Computed values

- LiIrGa2 (space group I4/mmm), neutral Li monovacancy (VLi), 32-atom simulation cell, +1.5% equibiaxial strain parallel to (001): PBEsol mean outward shift of the defect site's first shell of neighbours -0.047 Å, largest shift of a host atom 0.115 Å
- β-trisilicon tetranitride, neutral Si monovacancy (VSi), simulation box of 42 atoms: PBEsol mean outward shift of the defect site's first shell of neighbours 0.094 Å, largest shift of a host atom 0.182 Å
- dicalcium nitride hydride (Ca2NH) (space group P-3m1), neutral N monovacancy (VN), simulation box of 36 atoms: PBEsol mean outward shift of the defect site's first shell of neighbours 0.117 Å, largest shift of a host atom 0.117 Å
- Hg2ZnTe3 (space group C2), neutral Zn on the Te site (ZnTe) (2-fold site), simulation box of 24 atoms: r²SCAN mean outward shift of the defect site's first shell of neighbours -0.025 Å, largest shift of a host atom 0.408 Å